First-principles data

As2 Ga1 In4 Sb3 [R3m] by PBE (remark: doubtful) → isotropic shear modulus μ (Hill approximation) 19.38 GPa, Young's modulus (Voigt–Reuss–Hill average) 50.23 GPa, elastic stiffness coefficient c11 67.32 GPa, elastic stiffness coefficient c12 30.73 GPa, elastic stiffness coefficient c13 22.88 GPa, elastic stiffness coefficient c33 81.10 GPa
Cu4In3AlO8 [P2/m] by SevenNet-0 (machine-learned potential) → isotropic shear modulus μ (Hill approximation) 33.70 GPa, Young's modulus (Voigt–Reuss–Hill average) 93.17 GPa, Poisson's ratio (Hill) 0.382
Ag1 Al5 [C2/m] by EAM (force field) → isotropic shear modulus μ (Hill approximation) 27.21 GPa, Young's modulus (Voigt–Reuss–Hill average) 74.21 GPa, Poisson's ratio (Hill) 0.364, longitudinal wave speed c_L in a polycrystal 5.611 km s⁻¹, shear sound speed (polycrystalline) 2.596 km s⁻¹, Θ_D (elastic) 341.0 K
C1 Mo1 W1 [Pnc2] by PET-MAD-S 1.6 (machine-learned potential) → isotropic shear modulus μ (Hill approximation) 111.8 GPa, Young's modulus (Voigt–Reuss–Hill average) 297.6 GPa, Poisson's ratio (Hill) 0.331
O3 Ti1 Zn1 [Pna21] by rigid-ion Morse (force field) (remark: doubtful) → isotropic shear modulus μ (Hill approximation) 101.8 GPa, Young's modulus (Voigt–Reuss–Hill average) 253.9 GPa, Poisson's ratio (Hill) 0.247, longitudinal wave speed c_L in a polycrystal 7.522 km s⁻¹, shear sound speed (polycrystalline) 4.359 km s⁻¹, Θ_D (elastic) 668.7 K
CaZrGa2Pb2 [Amm2] by PET-MAD-S 1.6 (machine-learned potential) → isotropic shear modulus μ (Hill approximation) 27.91 GPa, Young's modulus (Voigt–Reuss–Hill average) 70.94 GPa
Ca4 Hf3 Te12 Zr1 [P-1] by PET-MAD-S 1.6 (machine-learned potential) → isotropic shear modulus μ (Hill approximation) 23.34 GPa, Young's modulus (Voigt–Reuss–Hill average) 59.63 GPa, highest phonon frequency at q = 0 for the cell used in the calculation 200.4 1/cm, CaHfTe3–CaZrTe3 mixing energy (Pnma endmembers as reference) -0.222 meV atom⁻¹
In2 N5 Sc1 Y2 [Immm] by MACE-MPA-0 (machine-learned potential) → isotropic shear modulus μ (Hill approximation) 101.9 GPa, Young's modulus (Voigt–Reuss–Hill average) 251.5 GPa, highest phonon frequency at q = 0 for the cell used in the calculation 519.0 1/cm, Sc3In2N5–Y3In2N5 mixing energy (Immm endmembers as reference) 14.16 meV atom⁻¹, Poisson's ratio (Hill) 0.234, longitudinal wave speed c_L in a polycrystal 6.742 km s⁻¹
Ga9 In2 N12 Y1 [P1] by PET-OMat-S (machine-learned potential) → isotropic shear modulus μ (Hill approximation) 78.24 GPa, Young's modulus (Voigt–Reuss–Hill average) 199.2 GPa, highest phonon frequency at q = 0 for the cell used in the calculation 671.5 1/cm, InGa3N4–YGa3N4 mixing energy (Pm endmembers as reference) 1.371 meV atom⁻¹, Poisson's ratio (Hill) 0.273, longitudinal wave speed c_L in a polycrystal 6.485 km s⁻¹
Mo1 N1 Ti1 [P3m1] by PET-OMat-S (machine-learned potential) → isotropic shear modulus μ (Hill approximation) 103.0 GPa, Young's modulus (Voigt–Reuss–Hill average) 267.9 GPa, elastic stiffness coefficient c11 412.1 GPa, elastic stiffness coefficient c12 106.8 GPa, elastic stiffness coefficient c13 147.8 GPa, elastic stiffness coefficient c33 384.5 GPa
rock-salt NaBr by TPSS → isotropic shear modulus μ (Hill approximation) 11.25 GPa, Young's modulus (Voigt–Reuss–Hill average) 27.95 GPa, elastic stiffness coefficient c11 37.74 GPa, elastic stiffness coefficient c12 8.21 GPa, elastic stiffness coefficient c44 9.37 GPa, Poisson's ratio (Hill) 0.242; vs experiment: shear modulus = 12 GPa (polycrystal, 298 K), Young's modulus = 28 GPa (cubic, polycrystal, 293 K), C11 = 39.7 GPa (cubic, single crystal, 300 K), C12 = 9.7 GPa (rock-salt, single crystal, 293 K), C44 = 10.15 GPa (NaCl type, single crystal, 298 K, adiabatic), Poisson's ratio = 0.26 (cubic, polycrystal, 293 K)
In2AlAs2Sb [P3m1] by MACE-MPA-0 (machine-learned potential) → isotropic shear modulus μ (Hill approximation) 21.51 GPa, Young's modulus (Voigt–Reuss–Hill average) 56.44 GPa, elastic stiffness coefficient c11 85.22 GPa, elastic stiffness coefficient c12 35.38 GPa, elastic stiffness coefficient c13 29.69 GPa, elastic stiffness coefficient c33 89.73 GPa
Ga4 P3 Sb1 [P-43m] by PET-MAD-S 1.6 (machine-learned potential) → isotropic shear modulus μ (Hill approximation) 43.49 GPa, Young's modulus (Voigt–Reuss–Hill average) 107.8 GPa, GaSb–GaP mixing energy (F-43m endmembers as reference) 66.12 meV atom⁻¹, Poisson's ratio (Hill) 0.239, hardness (Vickers, empirical estimate) 6.567 GPa, longitudinal wave speed c_L in a polycrystal 5.248 km s⁻¹
O3 Si1 Zn1 [C2/m] by MACE-MPA-0 (machine-learned potential) → isotropic shear modulus μ (Hill approximation) 53.57 GPa, Young's modulus (Voigt–Reuss–Hill average) 145.1 GPa
Cu2 Mg1 O4 Ti1 [C2/m] by MACE-MPA-0 (machine-learned potential) → isotropic shear modulus μ (Hill approximation) 52.66 GPa, Young's modulus (Voigt–Reuss–Hill average) 139.4 GPa
L12 Fe3Ni [Pm-3m] by PET-OMat-S (machine-learned potential) → isotropic shear modulus μ (Hill approximation) 67.41 GPa, Young's modulus (Voigt–Reuss–Hill average) 166.6 GPa, ΔH_mix from the Fm-3m end members Fe and Ni -21.95 meV atom⁻¹, Poisson's ratio (Hill) 0.236, longitudinal wave speed c_L in a polycrystal 4.658 km s⁻¹, shear sound speed (polycrystalline) 2.738 km s⁻¹